Simulation summary

Compound  Space group  Case  Functional  Result
PdAg6Au2  C2/m  197Au Mössbauer spectrum  r2SCAN meta-GGA  quadrupole splitting (Au) 0.33 mm/s; field gradient Vzz (Au) 3.08 ×10²¹ V/m²; field gradient's asymmetry (Au) 0.29
Cu6AuGa2  Immm  197Au Mössbauer spectrum  r2SCAN meta-GGA  quadrupole splitting (Au) 2.13 mm/s; field gradient Vzz (Au) 20.0 ×10²¹ V/m²; field gradient's asymmetry (Au) 0.21
Y2RuIr  P4/mmm  193Ir Mössbauer spectrum  r2SCAN meta-GGA  quadrupole splitting (Ir) -1.08 mm/s; field gradient Vzz (Ir) -7.00 ×10²¹ V/m²; field gradient's asymmetry (Ir) 0.00
Ti4WIr  P-3m1  193Ir Mössbauer spectrum  r2SCAN meta-GGA  quadrupole splitting (Ir) -0.94 mm/s; field gradient Vzz (Ir) -6.13 ×10²¹ V/m²; field gradient's asymmetry (Ir) 0.00
VRh6Ir  P4/mmm  193Ir Mössbauer spectrum  r2SCAN meta-GGA  quadrupole splitting (Ir) 0.68 mm/s; field gradient Vzz (Ir) 4.42 ×10²¹ V/m²; field gradient's asymmetry (Ir) 0.00
PtAuGa4  P4/mmm  197Au Mössbauer spectrum  r2SCAN meta-GGA  quadrupole splitting (Au) -0.38 mm/s; field gradient Vzz (Au) -3.58 ×10²¹ V/m²; field gradient's asymmetry (Au) 0.00
Ti6IrSn2  P-62m  193Ir Mössbauer spectrum  r2SCAN meta-GGA  quadrupole splitting (Ir) 7.21 mm/s; field gradient Vzz (Ir) 46.7 ×10²¹ V/m²; field gradient's asymmetry (Ir) 0.04
Ba6PdAu  R-3  197Au Mössbauer spectrum  r2SCAN meta-GGA  quadrupole splitting (Au) 0.24 mm/s; field gradient Vzz (Au) 2.30 ×10²¹ V/m²; field gradient's asymmetry (Au) 0.00
TaAuZn2  P4/mmm  197Au Mössbauer spectrum  r2SCAN meta-GGA  quadrupole splitting (Au) 0.80 mm/s; field gradient Vzz (Au) 7.58 ×10²¹ V/m²; field gradient's asymmetry (Au) 0.00
PdPtAu  C2/m  197Au Mössbauer spectrum  r2SCAN meta-GGA  quadrupole splitting (Au) -0.23 mm/s; field gradient Vzz (Au) -1.94 ×10²¹ V/m²; field gradient's asymmetry (Au) 0.82
NbAuGa2  P4/mmm  197Au Mössbauer spectrum  r2SCAN meta-GGA  quadrupole splitting (Au) 2.71 mm/s; field gradient Vzz (Au) 25.6 ×10²¹ V/m²; field gradient's asymmetry (Au) 0.00
Ta2Ir2GaSb  I-42d  193Ir Mössbauer spectrum  r2SCAN meta-GGA  quadrupole splitting (Ir) -1.99 mm/s; field gradient Vzz (Ir) -11.4 ×10²¹ V/m²; field gradient's asymmetry (Ir) 0.90
Mn3Ir  P4/mmm  193Ir Mössbauer spectrum  r2SCAN meta-GGA  quadrupole splitting (Ir) 0.13 mm/s; field gradient Vzz (Ir) 0.82 ×10²¹ V/m²; field gradient's asymmetry (Ir) 0.00
LaIrPdSb2  P4/nmm  193Ir Mössbauer spectrum  r2SCAN meta-GGA  quadrupole splitting (Ir) -1.38 mm/s; field gradient Vzz (Ir) -8.96 ×10²¹ V/m²; field gradient's asymmetry (Ir) 0.00
LaAuSb2  I4/mmm  197Au Mössbauer spectrum  r2SCAN+rVV10  quadrupole splitting (Au) -0.40 mm/s; field gradient Vzz (Au) -3.80 ×10²¹ V/m²; field gradient's asymmetry (Au) 0.00
PdPtAu2Sn6  P21/c  197Au Mössbauer spectrum  r2SCAN meta-GGA  quadrupole splitting (Au) 1.59 mm/s; field gradient Vzz (Au) 14.6 ×10²¹ V/m²; field gradient's asymmetry (Au) 0.40